With PET-OMat-S (machine-learned potential), we obtain for Cr1 Rh5 V2 [No. 8] a Hill-averaged shear modulus GH of 101.7 GPa, a Hill-averaged Young's modulus of 261.6 GPa, an ω_max(Γ) of the simulation cell of 266.2 cm^-1, an energy relative to the Amm2 ordering with 100% unlike pairs of 31.23 meV per atom, a ν_VRH of 0.286 and a speed of sound (longitudinal, polycrystalline) of 5.764 km/s.
Calculations on Ni2MnTaO6 [R3] with OFR2 yield a magnetic moment per atom of 0.4 μB/atom.
With PBEsol, we obtain for Pb1 Se1 [No. 38] (lattice fixed to that of PbS) a calculated band-gap energy of 0.0 eV. In the lab, unstrained Pb1 Se1 (cubic, Fm-3m) shows a band gap of 0.27 eV (300 K).
With v2-sregTM, we obtain for Eu1 Pd5 [No. 191] (lattice fixed to that of EuNi5) an average DOS within approximately ±0.2 eV of the Fermi level of 1.491 states/eV per atom, a spin polarization ratio near the Fermi energy of 64.22 % and a maximum local spin moment of 6.337 μ_B.
Calculations on Ag1 Au2 Pd4 [No. 12] with SCAN+rVV10 (remark: doubtful: it includes the strain energy of another functional's geometry) yield an energy relative to the ordered C2/c structure of -0.091 meV per atom.
With LDA, we obtain for Ba1 Cs1 P1 [No. 216] an elastic stiffness constant C44 of 3.57 GPa, a ν_VRH of 0.383, a speed of sound (longitudinal, polycrystalline) of 2.755 km/s, a polycrystalline transverse sound velocity of 1.200 km/s and a Debye temperature from elastic constants of 120.1 K.
With r²SCAN, we obtain for Ca1 O3 Se1 [No. 14] (+1.5% biaxial strain parallel to (010)) an electron band mass of 1.32 m₀.
With WC, we obtain for Au2 P2 Sr1 [No. 139] (lattice fixed to that of SrNi2P2) a calculated band-gap energy of 0.0 eV.
With vdW-DF3-opt1, we obtain for C1 I1 N1 [No. 59] a heat of formation of 0.4 eV per atom. Experiment gives C1 I1 N1 (R3m) a formation enthalpy of 166.1 kJ/mol (298.15 K).
With SevenNet-0 (machine-learned potential), we obtain for rock-salt AgCl a Hill-averaged shear modulus GH of 2.28 GPa, a Hill-averaged Young's modulus of 6.72 GPa, an elastic stiffness constant C11 of 41.79 GPa, an elastic stiffness constant C12 of 38.47 GPa, an elastic stiffness constant C44 of 2.83 GPa and a ν_VRH of 0.472. Measurements on it find a shear modulus of 8.1 GPa (rocksalt), a Young's modulus of 20 GPa, a C11 of 60 GPa (NaCl structure), a C12 of 36 GPa (NaCl structure), a C44 of 6.25 GPa (NaCl structure, single crystal, 298 K) and a Poisson's ratio of 0.41 (cerargyrite).
Calculations on KLaSn2O6 [P4/mmm] with PBEsol yield a compression modulus of 157 GPa.
With PET-OMat-S (machine-learned potential), we obtain for Co1 Hf6 Te2 [No. 189] a heat of formation of -0.4 eV per atom.
With HSE06, we obtain for In4 Li1 Mg1 Sr6 [No. 12] (-0.5% [100] uniaxial strain) an average DOS within approximately ±0.4 eV of the Fermi level of 0.606 states/eV per atom.
Calculations on Ga1 Ge1 K1 O4 [No. 82] with HSE06 yield a calculated band-gap energy of 3.9 eV.
With PBEsol, we obtain for Co5 Cu1 [No. 10] (+3% biaxial strain in (010), no Poisson relaxation) an average DOS within approximately ±0.2 eV of the Fermi level of 1.103 states/eV per atom, a spin polarization ratio near the Fermi energy of -71.16 %, a maximum local spin moment of 1.669 μ_B and a mean in-plane normal stress in the tension-positive convention of 13.11 GPa.
Calculations on NbPt2Al5 [I4/mmm] with HSE06 yield an average DOS within approximately ±0.2 eV of the Fermi level of 0.360 states/eV per atom, a Hill-averaged shear modulus GH of 70.18 GPa, a Hill-averaged Young's modulus of 181.0 GPa, an elastic stiffness constant C11 of 229.2 GPa, an elastic stiffness constant C12 of 76.41 GPa and an elastic stiffness constant C13 of 111.0 GPa.